Computed values

- GeSb<sub>2</sub>S<sub>2</sub>Te<sub>2</sub> (Pmm2): r2SCAN atomic volume 29.5 Å³/atom
- Hf<sub>2</sub>ZrSn<sub>2</sub>Se<sub>10</sub> (P-3m1): PET-MAD-S 1.6+D3(BJ) (machine-learned potential) atomic volume 25.7 Å³/atom
- NbRuN (P4/nmm): PBEsol atomic volume 11.8 Å³/atom
- Rh<sub>5</sub>Fe (P4/mmm), at a pressure of 15 GPa: PBEsol (remark: not the ground state) atomic volume 12.5 Å³/atom
- Al<sub>5</sub>P<sub>2</sub>AsSb<sub>2</sub> (R3m), ordered R3m structure with 29% unlike-atom pairs: PBEsol atomic volume 24.3 Å³/atom
- PtFe<sub>4</sub>Ni<sub>3</sub> (C2), +3% strain applied along the [100] axis: PET-OMat-S (machine-learned potential) atomic volume 12.1 Å³/atom
- BaLuAuS<sub>2</sub>Te (Cmcm): PBEsol atomic volume 26.6 Å³/atom
- NCl (P-1): r²SCAN+rVV10 atomic volume 22.4 Å³/atom
- TiVB<sub>2</sub> (Pmc2<sub>1</sub>), at a pressure of 5 GPa: PET-OMAD-S (machine-learned potential) atomic volume 9.4 Å³/atom
- YWO4 (I41/a), at 6 GPa: PBEsol atomic volume 11.6 Å³/atom
- V<sub>2</sub>Fe (I4/mmm): rMS-RPBEl (remark: doubtful) atomic volume 12.4 Å³/atom
- SrMgNiPdSi<sub>2</sub> (P2<sub>1</sub>/m): PET-OMat-S (machine-learned potential) atomic volume 18.7 Å³/atom